Computed values

[r²SCAN] trigonal SrCaMg4BiSb3 (space group #156): K_0 = 41 GPa
[r²SCAN] CaNd3Sc4Te8 (space group P63mc): D_calc = 6.05 g/cm3, decomposition energy ΔE_d (compound minus competing phases) = 27 meV atom⁻¹, DOS at E_F = 0.37 per eV per atom